Formula & Space group & System & Method & Remark & Result \\
\hline
Hf$_4$RuZn$_3$ (110) surface & P4/mmm & 11.5 Å thick & LDA & - & D(E) averaged from about 0.2 eV below to about 0.2 eV above E$_F$ 0.718 states/eV per atom \\
ZnInGa & C2/m & - & HSE06 & - & D(E) averaged from about 0.2 eV below to about 0.2 eV above E$_F$ 0.301 states/eV per atom \\
rutile MoO$_2$ (101) surface & P4$_2$/mnm & 7.8 Å thick & LDA & - & D(E) averaged from about 0.2 eV below to about 0.2 eV above E$_F$ 0.768 states/eV per atom; highest spin moment of any atom 0.003 Bohr magnetons \\
Lu2BiO2 & I4/mmm & (101) surface, 10.9 Å film & HSE06 & doubtful & D(E) averaged from about 0.2 eV below to about 0.2 eV above E$_F$ 0.074 states/eV per atom \\
MgPdAu$_6$ (100) surface & I4/mmm & 10.0 Å thick & BEEF-vdW & doubtful & D(E) averaged from about 0.2 eV below to about 0.2 eV above E$_F$ 0.334 states/eV per atom \\
VRh$_2$ & - & (100) surface slab, t ≈ 10 Å, outermost Rh atoms replaced with Pt & r2SCAN & - & D(E) averaged from about 0.2 eV below to about 0.2 eV above E$_F$ 0.933 states/eV per atom \\
TaNb$_2$Mn$_3$ (110) surface & P4/mmm & 4.3 Å thick & r2SCAN & - & D(E) averaged from about 0.2 eV below to about 0.2 eV above E$_F$ 0.909 states/eV per atom; spin polarization ratio near the Fermi energy -29.65 %; highest spin moment of any atom 3.084 Bohr magnetons \\
Cu2InFeSe4 & I-42m & (100) surface, 11.3 Å film & PBEsol & - & D(E) averaged from about 0.2 eV below to about 0.2 eV above E$_F$ 0.497 states/eV per atom; spin polarization ratio near the Fermi energy -24.99 %; highest spin moment of any atom 3.119 Bohr magnetons \\
Nb$_7$Mo (100) surface & I4/mmm & 6.9 Å thick & PBEsol & doubtful & D(E) averaged from about 0.2 eV below to about 0.2 eV above E$_F$ 1.273 states/eV per atom \\
Sc$_3$Co$_2$Zn (101) surface & P4/mmm & 5.9 Å thick & MGGAC & - & D(E) averaged from about 0.2 eV below to about 0.2 eV above E$_F$ 0.460 states/eV per atom; spin polarization ratio near the Fermi energy 1.57 %; highest spin moment of any atom 1.357 Bohr magnetons \\
MnSnSe$_4$ & C2/m & - & PBEsol+SOC & - & D(E) averaged from about 0.2 eV below to about 0.2 eV above E$_F$ 0.264 states/eV per atom; highest spin moment of any atom 3.020 Bohr magnetons; largest absolute orbital contribution to an atom's magnetic moment 0.036 Bohr magnetons \\
WPd$_4$ (001) surface & I4/m & 3.8 Å thick & HISS+SOC & - & D(E) averaged from about 0.2 eV below to about 0.2 eV above E$_F$ 0.785 states/eV per atom \\